crystal	space group	case	method	remark	result
single Al adatom at a densely packed step edge of V(110)	-	-	transition-state theory on r²SCAN+rVV10 with PBEsol's prefactor	this method missed its lab check on barriers; the program warned about an electronic state	rate constant k(25 °C) per path for descent of the step by hopping 9.3e-07 s⁻¹; rate constant k(100 °C) per path for descent of the step by hopping 0.0057 s⁻¹; rate constant k(250 °C) per path for descent of the step by hopping 120 s⁻¹; rate constant k(400 °C) per path for descent of the step by hopping 29000 s⁻¹
the aqueous conversion of [Ta(C6H6NO6)(OH)2(H2O)] (pentagonal bipyramidal, singlet, ligand bound by 1 amine N and 3 carboxyl O) to [Ta(C6H6NO6)(OH)2] (octahedral, singlet, ligand bound by 1 amine N and 3 carboxyl O)	-	balanced by liquid water; ligand, in any protonation state: nitrilotriacetate	PBE0-D3(BJ)/SMD//B3LYP-D4 with no outer waters	not checked against measurements	standard Gibbs energy change (ΔG°, 25 °C) 6.8 kJ/mol
substitutional H at a lattice site 0.7 Å below the stepped Mo(321) surface	-	H sitting off-center within the vacancy, E_f of the vacancy included	r²SCAN+rVV10 on rescaled rev-vdW-DF2 geometries	the same calculation in rev-vdW-DF2 missed its lab check on pure metals; metastable, as the impurity lies lower away from the site	substitution energy E_sub, H on Mo site, μ_H = ½ μ(H₂, gas), μ_Mo = μ(bulk Mo) 0.88 eV; segregation energy relative to the equivalent site 4.0 Å below the surface (negative if this site is favored) -1.82 eV
HfO2	Pca21	Ti on Hf's site next to Zr on Hf's site, charge -2, spin 1, about C1 symmetry, nucleus: O with 3 Hf at 2.11 to 2.17 Å and 1 Ti at 2.19 Å, 2.19 Å from the atom with the most spin	PBEsol on HSE06 geometries	the electron may be partly the host's own	isotropic ¹⁷O hyperfine constant A_iso 2.33 MHz; ¹⁷O dipolar hyperfine coupling T (A∥ = a_iso + 2T) 0.66 MHz; C_Q(¹⁷O) -1.13 MHz; spin density integrated over the atom's Voronoi cell 0.031 electrons
amorphous multicomponent oxide with In, Ga and Zn cations in a mole ratio of 1:4:1	-	Ga atom (bonded to 5 O at 1.83 to 2.18 Å), quenched, defect-free, sample ID 7	LAK on r²SCAN geometries	such values missed their lab check; a learned potential made the glass	⁷¹Ga C_Q -32.3 MHz
one Sn dopant at a first-layer Ti lattice site of the Ti(0001) slab	-	-	r²SCAN+rVV10 on rescaled rev-vdW-DF2 geometries	the same calculation in rev-vdW-DF2 missed its lab check on pure metals; magnetic, but relaxed without spin; reference state: magnetic, but relaxed without spin	segregation energy relative to the equivalent site 4.5 Å below the surface (negative if this site is favored) -1.35 eV
amorphous In-Ga-O with In:Ga = 1:5	-	O atom (bonded to 1 In and 2 Ga; 3.26 Å from the defect) at an O vacancy holding two H (charge +2; as one H on metal and a hydroxyl; the missing O was bonded to 1 In and 2 Ga; nearest metals Ga at 1.8 Å, Ga at 1.9 Å, In at 2.5 Å, Ga at 3.2 Å and Ga at 3.6 Å)	HSE06 on r²SCAN geometries	such values missed their lab check; a learned potential made the glass; the sign means little, as η is near 1	oxygen-17 quadrupolar coupling C_Q 4.26 MHz
AlN(101̄0) surface with one terminal Al-F bond per top-layer Al and one terminal N-H bond per top-layer N	-	etch step *AlF + *N + HF(g) + H2O(g) → *AlF-F + *N-H + H2O(g), where F is shared with Al (HF splitting its H-F bond over AlF and N, with H2O as the proton's relay), A_cell = 0.93 nm²	RPBE//r²SCAN+rVV10	not checked against measurements; a better way to the gas may need less	ΔE_overall (maximum of later-state minus earlier-state energy, incl. desorption) 2.99 eV
a-MgAl₂O₄	-	one triplet O2 molecule, saddle point at a single cell's diffusion bottleneck, whose center is 1.03 Å from the closest atom of the guest-free glass, closest contact d(O–Al) = 1.90 Å	r²SCAN+rVV10	a learned potential made the glass; bonds of the glass change; the search can miss sites where the gas takes an electron or reacts; for the intact gas, which may also react with the glass; the gas reacts beyond the saddle; the barrier is only a lower bound for its path; the gas is partly an ion, which semilocal DFT favours; some of the gas's spin passes to the glass; a lower path may be missing	harmonic vibrational frequency of the guest's highest mode with the glass atoms frozen 1110 cm^-1; 2nd highest harmonic normal-mode frequency of the gas species with the glass network fixed 470 cm^-1; 3rd highest harmonic normal-mode frequency of the gas species with the glass network fixed 400 cm^-1; 4th highest harmonic normal-mode frequency of the gas species with the glass network fixed 290 cm^-1; 5th highest harmonic normal-mode frequency of the gas species with the glass network fixed 230 cm^-1
gas-phase dissociative electron attachment e⁻ + SiMe3(nBu) → SiMe2(nBu)⁻ + CH3	-	-	CCSD(T)//ωB97X-D3(BJ)	not checked against measurements	reaction threshold energy from thermochemistry at 0 K 2.95 eV
reaction Mo(C6H6)2* → Mo(cyclo[CCHCHCHCHCH])(C6H6)* + H* on Si-terminated tetragonal MoSi2(112) precovered with 4.8 CH3 per nm²	-	slab cell with a surface area of 1.65 nm²	harmonic transition-state theory on RPBE//rev-vdW-DF2	the barrier may be too high, as the path starts above the reactants' lowest state; the barrier may be too low, as DFT didn't follow the whole path; DFT didn't follow the whole path; may be too fast, as any rise to the separated fragments isn't counted	common logarithm of the reaction probability per surface collision from the gas phase at 300 °C, layer blocking not included -28.0
bare, unpassivated (0001) surface of the α polymorph of Al₂O₃	-	surface O atom (bonded to 3 Al, and to Si of the adsorbate; level with the adsorbate-free surface's top heavy atom) beside intact adsorbed SiH2, adsorbed at a surface density of 0.73 × 10¹⁴ per cm²	r²SCAN on r²SCAN+rVV10 geometries	at best metastable, as a reacted form is lower	ground-state q_Bader(O) -1.69 e; QTAIM charge of O in the presence of the core hole, including the hole's charge -0.99 e